DFT results

We ran r2SCAN on r2SCAN+rVV10 geometries on a C atom (in C2H6N; bonded to 3 H and N; C-N 1.46 Å; one of 2 alike) of reacted Sn(NMe2)4 (split into C4H12N2Sn (with no bond to the surface), C2H6N (on Si) and C3H9N (with CH3 from the slab, with no bond to the surface)) on SiO2(101) (α-cristobalite, OSiMe3: 2.4 nm⁻², OH: 2.4 nm⁻²) (coverage 0.61 per nm²) (remark: one of several forms of this termination; other products may be lower) and found that its net Bader charge of the carbon atom in the ground state is 0.32 e, its q_Bader(C) with the core hole (hole charge included) is -0.75 e, its screening electrons gained by the adsorbate with the core hole (Bader count, which overstates charge transfer) is 0.17 and its CLS_max − CLS_min for C 1s over like atoms (initial state) is 0.15 eV.
When a C atom (bonded to N and 3 C; one of 2 alike) of intact adsorbed SiH2(NHtBu)2 on OH-terminated m-HfO2(-111) (terminal OH: 2.3 nm⁻², bridging OH: 2.3 nm⁻²) (coverage 0.76 per nm²) is calculated with r2SCAN on r2SCAN+rVV10 geometries, the net Bader charge of the carbon atom in the ground state is 0.39 e, the q_Bader(C) with the core hole (hole charge included) is -0.69 e and the screening electrons gained by the adsorbate with the core hole (Bader count, which overstates charge transfer) is 0.15.
When a C atom (in C3H7ClSi; bonded to 2 H, C and Si) of reacted Si(nPr)Cl3 (split into C3H7ClSi (on O and Ru) and 2 × Cl (on Ru)) on Ru(0001), with a quarter layer of O in hcp hollows (2×2) (coverage 0.99 per nm²) is calculated with r2SCAN on r2SCAN+rVV10 geometries (remark: other products may be lower), the net Bader charge of the carbon atom in the ground state is -0.69 e, the q_Bader(C) with the core hole (hole charge included) is -1.36 e and the screening electrons gained by the adsorbate with the core hole (Bader count, which overstates charge transfer) is 0.72.
When a C atom (in C4H9S; bonded to 2 H and 2 C; one of 2 alike) of reacted BuSH (split into C4H9S (on Mo) and H (on Mo)) on Mo(110) surface with a 1/2 ML (2×1) oxygen overlayer in threefold sites (coverage 0.89 per nm²) is calculated with r2SCAN on r2SCAN+rVV10 geometries (remark: other products may be lower; the hole is probably overscreened in this small cell), the q_Bader(C) with the core hole (hole charge included) is -1.06 e and the screening electrons gained by the adsorbate with the core hole (Bader count, which overstates charge transfer) is 0.36.
We ran r2SCAN on r2SCAN+rVV10 geometries on a C atom (in C2H5; bonded to 3 H and C) of reacted ZnEt2 (split into C2H5Zn (on O) and C2H5 (on Al)) on a-Al2O3 functionalized with OH at 7.2 groups/nm² (coverage 0.45 per nm²) (remark: one small patch, and a learned potential made the glass; the surface is metastable, as it has a lower form; other products may be lower) and found that its net Bader charge of the carbon atom in the ground state is -0.01 e, its q_Bader(C) with the core hole (hole charge included) is -1.09 e and its screening electrons gained by the adsorbate with the core hole (Bader count, which overstates charge transfer) is 0.11.
We ran r2SCAN on r2SCAN+rVV10 geometries on a C atom (bonded to 3 H and C; C-C 1.53 Å) of intact adsorbed Ru(EtCp)2 on adsorbate-free Ir (111) facet (coverage 0.98 per nm²) (remark: partly dissociated, with a bond stretched by over 18%; at best metastable, as a reacted form is lower) and found that its net Bader charge of the carbon atom in the ground state is 0.01 e.
When a C atom (in C6H18HfN3; bonded to 3 H and N; one of 6 alike) of the adsorbed product of the step N-H* + Hf(NMe2)4 → N-Hf(NMe2)3* + HNMe2 on NH2/NH-terminated β-Si3N4(10-10) with 4.5 NH2 nm⁻² and 4.5 NH nm⁻² (coverage 0.76 per nm²) is calculated with r2SCAN on r2SCAN+rVV10 geometries (remark: the product may have lower forms), the net Bader charge of the carbon atom in the ground state is 0.40 e, the q_Bader(C) with the core hole (hole charge included) is -0.75 e, the screening electrons gained by the adsorbate with the core hole (Bader count, which overstates charge transfer) is 0.09 and the CLS_max − CLS_min for C 1s over like atoms (initial state) is 0.34 eV.
We ran r²SCAN on F on C's site next to a vacancy of C in 4H-SiC [P63mc] (4H polytype, charge +1, on the C site with 4 Si at 1.89 Å and the C site with 4 Si at 1.88 to 1.90 Å) and found that its C Bader charge averaged over 2 atoms located 3.3 Å from the center of the defect is -2.67 e, its atoms-in-molecules (AIM) charge of one silicon atom 3.3 Å from the defect's center is 2.17 e, its C Bader charge averaged over 2 atoms located 3.4 Å from the center of the defect is -2.65 e and its atoms-in-molecules (AIM) charge of one carbon atom 4.6 Å from the defect's center is -2.66 e.